Computed values

Q: What does GGA-PBEsol give for Pb3SnS4 (No. 25)?
A: The calculated E_LUMO − E_HOMO is 0.000 eV.

Task: estimate the HSE result for Al on the B site (site 2 of 2) in copper tetraborate (CuB4O7) (No. 63) (1 in every 16 substituted).
Answer: calculated E_LUMO − E_HOMO 3.929 eV, net spin magnetic moment per cell 4 μB and maximum site-projected spin moment 0.799 μB

Q: What does HSE give for Br substituting for O in Ag3NO3Se (R3c) (1 in 12)?
A: The calculated E_LUMO − E_HOMO is 0.000 eV.

Q: What does HSEsol give for Mn on the In site in hexagonal indium nitride (12.5% Mn-doped) (remark: doubtful: the run may have ended in a false, metastable or unconverged electronic or spin state)?
A: The calculated E_LUMO − E_HOMO is 0.000 eV and the maximum site-projected spin moment is 3.698 μB.

Task: estimate the GGA-PBEsol result for Cu on the Ca site in cubic antiperovskite Ca3GeO (1 in every 21 substituted).
Answer: calculated E_LUMO − E_HOMO 0.000 eV

Task: estimate the mBEEF result for P on the C site (site 2 of 8) in Ti3Si5C8 (No. 156) (12.5% P-doped).
Answer: calculated E_LUMO − E_HOMO 0.000 eV

Task: estimate the HSE result for Li on the Si site (site 2 of 3) in HP2-silicon disulfide (1 in every 12 substituted).
Answer: calculated E_LUMO − E_HOMO 1.569 eV, net spin magnetic moment per cell 1 μB and maximum site-projected spin moment 0.307 μB

Task: estimate the r2SCAN+D3(BJ) result for Sb on the Se site (site 2 of 3) in HfPt2S3Se3 (No. 156) (1 in every 12 substituted).
Answer: calculated E_LUMO − E_HOMO 0.000 eV

Task: estimate the r2SCAN0 result for Ni on the Si site (site 2 of 2) in pseudowollastonite-type strontium metasilicate (1 in every 6 substituted).
Answer: calculated E_LUMO − E_HOMO 3.287 eV, net spin magnetic moment per cell 4 μB and maximum site-projected spin moment 2.175 μB

Q: What does HSE give for Pd substituting for Au in LaAuBi (P63/mmc) (1 in 12)?
A: The calculated E_LUMO − E_HOMO is 0.000 eV.

Task: estimate the GGA-PBEsol result for As on the Te site (next to 6 Sn) in Sn4Ge2S3Te3 (No. 6) (1 in every 6 substituted).
Answer: calculated E_LUMO − E_HOMO 0.000 eV

Q: What does OFR2 give for InAl3BAs5 (No. 160)?
A: The calculated E_LUMO − E_HOMO is 0.000 eV.

Task: estimate the LDA result for Nb on the Pb site in plattnerite (lead dioxide) (1 in every 8 substituted).
Answer: calculated E_LUMO − E_HOMO 0.000 eV

Q: What does GGA-PBEsol give for S substituting for P in RuAsP (P2/m) (12.5% S)?
A: The calculated E_LUMO − E_HOMO is 0.000 eV.

Task: estimate the r²SCAN result for Sb substituting for Se (next to 5 Cd and 1 Mg) in MgCd2Se3 (C2/m) (1 in 18).
Answer: calculated E_LUMO − E_HOMO 0.000 eV and calculated maximum bandgap in the neighbourhood of the Fermi energy 0.204 eV

Task: estimate the HSEsol result for As on the S site (next to 3 Cd and 1 Zn) in Cd7ZnS2Se6 (No. 6) (1 in every 4 substituted).
Answer: calculated E_LUMO − E_HOMO 0.000 eV, net spin magnetic moment per cell 1 μB and maximum site-projected spin moment 0.309 μB